{"compound": "La₅Ru₂Ga", "space_group": "Fmmm, #69", "system": "Ca_La defect (site 1 of 3), 1 in 20", "method": "rev-vdW-DF2", "DOS within ~0.4 eV of EF [states/eV per atom]": 0.852}
{"compound": "BaSnZnSb2", "space_group": "Cc", "system": "S substituting for Sb (8-fold site), 1 in 12", "method": "DFT-HSE06", "remark": "doubtful", "DOS within ~0.4 eV of EF [states/eV per atom]": 0.147}
{"compound": "HfTi₃Mo₄C₈", "space_group": "P2/m, #10", "system": "Vac_C⁰ defect (site 1 of 3), 32-atom cell", "method": "r2SCAN-L", "DOS within ~0.4 eV of EF [states/eV per atom]": 0.353}
{"compound": "Sr₃Al₂Si₂", "space_group": "Immm, #71", "system": "Sn_Si defect, 25% Sn", "method": "r2SCAN+D3(BJ)", "DOS within ~0.4 eV of EF [states/eV per atom]": 0.292}
{"compound": "WVS₃Se", "space_group": "Imm2, #44", "system": "Cl_S defect (site 2 of 3), 1 in 12", "method": "rVV10", "DOS within ~0.4 eV of EF [states/eV per atom]": 0.368, "spin polarisation in the vicinity of the Fermi level [%]": -6.12, "total spin magnetic moment of the cell [μB]": 0.699, "highest spin magnetic moment among all atomic sites [μB]": 0.316}
{"compound": "NbNi2Te2Se", "space_group": "P21/m", "method": "DFT-PBEsol", "DOS within ~0.4 eV of EF [states/eV per atom]": 0.609}
{"compound": "Ca₂Pd₃GaGe₄", "space_group": "P4̄m2, #115", "system": "Cd_Ga defect, 1 in 4", "method": "DFT-r2SCAN", "DOS within ~0.4 eV of EF [states/eV per atom]": 0.377}
{"compound": "ZrTe₃", "space_group": "P2₁/m, #11", "system": "I_Te defect (site 1 of 3), 1 in 24", "method": "r2SCAN+rVV10", "DOS within ~0.4 eV of EF [states/eV per atom]": 0.265}
{"compound": "Sc4ZnS2", "space_group": "Cmcm", "method": "DFT-r2SCAN", "DOS within ~0.4 eV of EF [states/eV per atom]": 0.611}
{"compound": "TaS₂", "space_group": "R3̄m, #166", "system": "Ni_Ta defect, 1 in 8", "method": "rVV10", "DOS within ~0.4 eV of EF [states/eV per atom]": 0.460, "spin polarisation in the vicinity of the Fermi level [%]": 0.87, "total spin magnetic moment of the cell [μB]": 1.764, "highest spin magnetic moment among all atomic sites [μB]": 1.036}
{"compound": "Ba₂SrCa", "space_group": "P4mm, #99", "system": "Baᵢ⁰ defect, 32-atom cell", "method": "DFT-PBEsol", "DOS within ~0.4 eV of EF [states/eV per atom]": 1.390}
{"compound": "LaAu₁₀Ag₂", "space_group": "P1̄, #2", "method": "DFT-PBEsol", "DOS within ~0.4 eV of EF [states/eV per atom]": 0.300}